DFT results

orthorhombic ScRu₃Au [Pbcm] by r2SCAN -> density 11.61 g/cm³, energy above competing phases 80 meV/atom, cohesive energy 5.58 eV/atom, states at Fermi level 0.62 per eV per atom
orthorhombic CsKCoH₃ [Pnnm] by r2SCAN -> density 2.70 g/cm³, cohesive energy 2.23 eV/atom, states at Fermi level 0.21 per eV per atom
cubic NaCuMn₃Se₄ [P-43m] by r2SCAN -> volume 24.3 Å³/atom
tetragonal Ta₃V₅Ru₁₆ZnSi₇ [I-4m2] by r2SCAN -> bulk modulus 269 GPa
rhombohedral YFe [R-3m] by r2SCAN -> theoretical band gap 0.00 eV
tetragonal YMnCoSi₂ [I-4m2] by r2SCAN -> energy above competing phases 24 meV/atom
Sr3NiO5 [P-1] by r2SCAN+U -> formation energy -2.36 eV/atom
HgWI6 [P-1] by r2SCAN+rVV10 -> density 5.81 g/cm³, energy above competing phases 44 meV/atom, cohesive energy 2.40 eV/atom
trigonal RuIr₁₁ [P-3m1] by r2SCAN -> density 21.68 g/cm³, energy above competing phases 2 meV/atom, cohesive energy 7.08 eV/atom, states at Fermi level 0.76 per eV per atom
rhombohedral Rb₂TiIr₃O₁₂ [R-3m] by r2SCAN -> shear modulus 77 GPa, Young's modulus 190 GPa
rhombohedral GaMo₃O₆ [R-3], non-spin-polarized by r2SCAN -> formation energy -1.87 eV/atom
Ni2Pd3 [P-3m1], (01-11) surface by r2SCAN -> work function 5.00 eV